{"compound": "Ca₃Ir₂Cu₂Si₄", "space_group": "Immm", "method": "r2SCAN meta-GGA", "average QTAIM atomic volume of Ca [Å3]": 13.3, "average QTAIM atomic volume of Ir [Å3]": 22.8, "average QTAIM atomic volume of Cu [Å3]": 20.1, "average QTAIM atomic volume of Si [Å3]": 18.7}
{"compound": "CaLaNi₂Al₄", "space_group": "Amm2", "method": "r2SCAN meta-GGA", "average QTAIM atomic volume of Ca [Å3]": 14.6, "average QTAIM atomic volume of La [Å3]": 23.7, "average QTAIM atomic volume of Ni [Å3]": 27.4, "average QTAIM atomic volume of Al [Å3]": 15.4}
{"compound": "BaPtZnGe₂", "space_group": "I-4m2", "method": "r2SCAN meta-GGA", "average QTAIM atomic volume of Ba [Å3]": 25.1, "average QTAIM atomic volume of Pt [Å3]": 24.6, "average QTAIM atomic volume of Zn [Å3]": 15.3, "average QTAIM atomic volume of Ge [Å3]": 21.3}
{"compound": "ScFe3Ge2", "space_group": "P63/mmc", "method": "r2SCAN meta-GGA", "average QTAIM atomic volume of Sc [Å3]": 11.7, "average QTAIM atomic volume of Fe [Å3]": 12.5, "average QTAIM atomic volume of Ge [Å3]": 19.6}
{"compound": "In3AlN4", "space_group": "Cm", "method": "r2SCAN meta-GGA", "average QTAIM atomic volume of In [Å3]": 15.0, "average QTAIM atomic volume of Al [Å3]": 4.3, "average QTAIM atomic volume of N [Å3]": 16.1}
{"compound": "TlInCl₄", "space_group": "I4₁/amd", "method": "r²SCAN+rVV10", "average QTAIM atomic volume of Tl [Å3]": 30.2, "average QTAIM atomic volume of In [Å3]": 17.6, "average QTAIM atomic volume of Cl [Å3]": 35.4}
{"compound": "BaPd₂GaSb", "space_group": "P4/nmm", "method": "r2SCAN meta-GGA", "average QTAIM atomic volume of Ba [Å3]": 25.4, "average QTAIM atomic volume of Pd [Å3]": 22.6, "average QTAIM atomic volume of Ga [Å3]": 17.9, "average QTAIM atomic volume of Sb [Å3]": 26.2}
{"compound": "Ba₃Au₂In₃", "space_group": "Cmcm", "method": "r2SCAN meta-GGA", "average QTAIM atomic volume of Ba [Å3]": 30.6, "average QTAIM atomic volume of Au [Å3]": 32.8, "average QTAIM atomic volume of In [Å3]": 34.1}
{"compound": "TiNbMn₂", "space_group": "Fm-3m", "method": "r2SCAN meta-GGA", "average QTAIM atomic volume of Ti [Å3]": 9.7, "average QTAIM atomic volume of Nb [Å3]": 14.8, "average QTAIM atomic volume of Mn [Å3]": 15.1}
{"compound": "ScMnCoP2", "space_group": "I-4m2", "method": "r2SCAN meta-GGA", "average QTAIM atomic volume of Sc [Å3]": 10.4, "average QTAIM atomic volume of Mn [Å3]": 10.7, "average QTAIM atomic volume of Co [Å3]": 11.3, "average QTAIM atomic volume of P [Å3]": 15.8}
{"compound": "TiF₃", "space_group": "Cmmm", "method": "r²SCAN+U", "average QTAIM atomic volume of Ti [Å3]": 8.0, "average QTAIM atomic volume of F [Å3]": 15.9}
{"compound": "NiCu", "space_group": "R-3m", "method": "r2SCAN meta-GGA", "average QTAIM atomic volume of Ni [Å3]": 10.8, "average QTAIM atomic volume of Cu [Å3]": 11.0}